At the DFT-r2SCAN level, Ge3C in Imm2 shows an E_form of 0.42 eV per atom.
According to TM, FeWMnB2 in Cmmm, No. 65 (remark: doubtful: it includes the strain energy of another functional's geometry) has an E_form of -0.42 eV per atom.
According to DFT-HSE06, Pt6Zn3MgSi2 in R3m, No. 160 (remark: doubtful: it includes the strain energy of another functional's geometry) has an E_form of -0.69 eV per atom.
At the DFT (LDA) level, a nanosheet of Sb2SSe2 in R-3m, No. 166 (1-layer) shows an E_form of -0.28 eV per atom.
According to PET-OMat-S (machine-learned potential), In4CdP4Se in R3m, No. 160 has an E_form of -0.30 eV per atom.
At the DFT-PBEsol level, Hf5BN4 in I4/m, No. 87 shows an E_form of -1.76 eV per atom.
According to DFT-PBEsol, RhLaSr2 in R3m, No. 160 has an E_form of -0.25 eV per atom.
According to RPA@PBEsol, NiCo7 in Fm-3m, No. 225 (remark: doubtful: it includes the strain energy of another functional's geometry) has an E_form of 0.02 eV per atom.
At the DFT-PBEsol level, Sr4AgAu3Bi4 in P-43m shows an E_form of -0.68 eV per atom.
At the r2SCAN+rVV10 level, BiSnTe3 in P-31m, No. 162 shows an E_form of -0.20 eV per atom.
At the DFT-PBEsol level, Ag5CuAs2S8 in C2, No. 5 shows an E_form of -0.10 eV per atom.
At the DFT-HSE06 level, PbRb2Ge2Se4 in C2/m, No. 12 shows an E_form of -0.69 eV per atom.
According to DFT-r2SCAN, AlAg3Cu2Co2 in P4mm, No. 99 has an E_form of 0.14 eV per atom.
According to MS-PBEl, NbTaCdO6 in Cm, No. 8 has an E_form of -2.35 eV per atom.
At the TM level, Al7InB2N4As6 in Pm (remark: doubtful: it includes the strain energy of another functional's geometry) shows an E_form of -0.32 eV per atom.
According to DFT-PBEsol, Na3CrSiCO7 in P21/m has an E_form of -2.08 eV per atom.